formula & space group & functional & net spin moment [μB/atom] \\
\hline
monoclinic SrCaCoN$_{2}$ & #12 & DFT-r2SCAN & 0.00 \\
trigonal BaMn(PO$_{4}$)$_{2}$ & #147 & r²SCAN+U & 0.25 \\
orthorhombic NiPd$_{6}$Au$_{2}$ & #69 & DFT-r2SCAN & 0.25 \\
monoclinic FeTaSe$_{4}$ & #10 & r²SCAN+rVV10 & 0.00 \\
triclinic TlCu$_{2}$OsCl$_{8}$ & #2 & r²SCAN+rVV10 & 0.00 \\
triclinic KPu$_{2}$Br$_{8}$ & #2 & r²SCAN+rVV10 & 0.82 \\
rhombohedral Ni$_{5}$Cu$_{3}$ & #166 & DFT-r2SCAN & 0.34 \\
triclinic BaAg$_{2}$NpBr$_{8}$ & #2 & r²SCAN+U & 0.25 \\
monoclinic KAmAsS$_{4}$ & #11 & r²SCAN+rVV10 & 0.00 \\
monoclinic RhH$_{2}$F$_{6}$ & #15 & r²SCAN+rVV10 & 0.11 \\
tetragonal YZrP & #139 & DFT-r2SCAN & 0.15 \\
rhombohedral SrY$_{6}$OsBr$_{12}$ & #148 & r²SCAN+rVV10 & 0.10 \\